orthorhombic AgBa2Sr (Pnma, orthorhombic), (010) slab, 11.1 Å film by BLYP (remark: doubtful: it includes the strain energy of another functional's geometry) → surface formation energy 0.5 J/m²